Q: What does LDA give for Rb4TeSe (space group P4/mmm)?
A: The electron band mass is 0.29 m_0.

Task: estimate the r²SCAN+D3(BJ) result for Ba2SrZn3O6 (space group C2).
Answer: electron band mass 0.39 m_0

Task: estimate the r2SCAN result for BaPdH2 (space group R-3m).
Answer: electron band mass 0.32 m_0

Task: estimate the HSE06 result for Cd2Sn2PSb3 (space group C2).
Answer: electron band mass 0.03 m_0

Task: estimate the TASK result for HfThCl8 (space group I-4m2).
Answer: electron band mass 3.11 m_0

Q: What does PBEsol give for PbCu2SiSe2Te2 (space group C2)?
A: The electron band mass is 0.41 m_0.

Task: estimate the r2SCAN result for Cu2CoSiS4 (space group Pc) (remark: not the ground state; doubtful).
Answer: electron band mass 1.93 m_0

Q: What does LDA give for AsSeBr (space group P3m1)?
A: The electron band mass is 0.40 m_0.

Task: estimate the HSE06 result for CdZn4S4Se (space group I-4m2).
Answer: electron band mass 0.18 m_0

Q: What does PBEsol give for BaSe2 (space group I4/mmm)?
A: The electron band mass is 0.72 m_0.

Q: What does vdW-DF-cx give for ZnCN2 (space group R-3m)?
A: The electron band mass is 0.71 m_0.

Q: What does BLYP give for BaYNO (space group P4/mmm) (remark: doubtful: the gap is so narrow that the bands may be inverted)?
A: The electron band mass is 0.27 m_0.

Q: What does LDA give for AuAlSe2 (space group P4_2/m)?
A: The electron band mass is 0.39 m_0.

Q: What does r²SCAN+D3(BJ)-ATM give for SrGeSb2O8 (space group C2/m)?
A: The electron band mass is 0.39 m_0.

Task: estimate the PBEsol result for TiOsAl2 (space group F-43m).
Answer: electron band mass 0.36 m_0

Task: estimate the r²SCAN+D4 result for CaAs2N4 (space group Cc).
Answer: electron band mass 0.39 m_0